Calculated properties

Formula; Space group; Case; Method; Remark; Result; measured
Li5US5; #12; -; DFT (r2SCAN); -; atomic volume 20 Å³/atom; -
V2Mo3O14; #5; -; r²SCAN+U, at 0 K, by one route; -; spontaneous polarization 33.0 μC cm⁻²; -
cubic lanthana; #206; -; DFT (r2SCAN); -; E_f -3.7 eV atom⁻¹; La2O3 (hexagonal, P-3m1): formation enthalpy -428.7 kcal/mol, or -3.718 eV/atom (298.15 K)
indium monosulfide; #58; -; DFT (r2SCAN); -; E_f -0.7 eV atom⁻¹; formation enthalpy -33.6 kcal/mol (298 K, combustion calorimetry)
TaVTc2; #225; -; r²SCAN, for the best-conducting or the mean polarisation; above a zero of ε1 at 0.78 eV that is too damped to count; first plasmon energy Ep (best-conducting or mean polarisation) 11.00 eV; -
Cs2TiSnW2O8(AsO4)2(001); #6; -; DFT (r2SCAN); -; surface formation energy 0.3 J/m²; -
NaC6; #160; -; DFT (r2SCAN); -; "shear modulus μ 84 GPa; modulus of elasticity in tension 203 GPa"; -
K3Li4Lu7SnO16; R3m; -; hybrid DFT (HSE06); -; calculated electronic band gap 4.3 eV; -
La3Cu3Bi2Sb2; I213; (100) surface; DFT (r2SCAN); may be polar; surface formation energy 1.0 J/m²; -
Hf2Nb5Te2; #139; -; r²SCAN+rVV10; -; K0 76 GPa; -
CuAlGeSe4; #82; -; DFT (r2SCAN); -; E_f -0.6 eV atom⁻¹; -
wurtzite aluminum nitride; #186; temperature: 300, grain: 20; Boltzmann equation in r²SCAN+rVV10; -; "direction-averaged lattice contribution to the thermal conductivity at 300 K from Boltzmann transport theory at the r2SCAN level 346.42 W m⁻¹ K⁻¹; lattice thermal conductivity along the least conductive direction at 300 K (BTE, r2SCAN) 320.46 W m⁻¹ K⁻¹; ratio of κL in the most conductive direction to that in the least conductive at 300 K (Boltzmann transport, r²SCAN) 1.12; r2SCAN BTE mode-averaged phonon linewidth normalized by frequency at 300 K 0.19 %; fractional contribution of intermode tunnelling to κph at T = 300 K from the phonon Boltzmann equation in r2SCAN 0.03 %; r²SCAN+rVV10 κl,avg at T = 300 K and grain size d = 20 nm 36.8 W m⁻¹ K⁻¹"; thermal conductivity 260 W/(m K) (ceramic, >99.8% purity)
Be9Sb2SiTe8; #25; -; r²SCAN+rVV10; -; "lattice thermal conductivity along the a axis at 300 K from the Boltzmann transport equation with r2SCAN 43.71 W m⁻¹ K⁻¹; lattice thermal cond. κ_latt ∥ b (T = 300 K, r2SCAN, Boltzmann eq.) 42.77 W m⁻¹ K⁻¹; lattice thermal conductivity along the c axis at 300 K (BTE, r2SCAN) 16.52 W m⁻¹ K⁻¹; κ-weighted median phonon MFP (r2SCAN, BTE, 300 K) 120.1 nm; average lattice thermal conductivity κL at 300 K without isotope scattering (Boltzmann transport equation, r2SCAN) 46.67 W m⁻¹ K⁻¹; proportion of heat-carrying phonon scattering due to four-phonon interactions in an r2SCAN BTE calculation at 300 K 8.0 %"; -
Sr3Ni2(CN2)N2; #115; double counting: following, bands: r2scan, kelvin: 600, wavelength: 5000; r²SCAN+DMFT at 600 K with no U on the anions; -; "paramagnetic gap from the DMFT optics calculation 0.0 eV; reflectivity at 5000 nm (DMFT) 71 %; DMFT-calculated linear absorption coefficient for 5000 nm light 26.9 per μm; DMFT optical spectral weight below 0.5 eV relative to band theory 83 %; solar absorptance αs of a planar surface (DMFT) 69 %; visible light transmittance of a 10 nm metal film (DMFT) 79 %"; -
Sr2MgTeO6(0001); #148; -; DFT (r2SCAN); -; IP 4.5 eV; -
monoclinic gallium(III) sulfide; -; -; r²SCAN+rVV10; -; "D_calc 3.65 g/cm^3; energy above the lowest-energy combination of other phases -36 meV atom⁻¹; cohesive energy Ec 3.87 eV atom⁻¹"; density 3.65 g/cm³ (298 K), cohesive energy 3.92 eV per atom (heats of formation)